* Pd<sub>3</sub>AgCu<sub>2</sub>Au<sub>2</sub>In<sub>4</sub> (No. 156): PBEsol (remark: doubtful: the cell and its end members may not have kept one structure) mixing energy relative to Pd<sub>3</sub>AgCu<sub>4</sub>In<sub>4</sub> and Pd<sub>3</sub>AgAu<sub>4</sub>In<sub>4</sub> in the P3m1 structure -10.52 meV/atom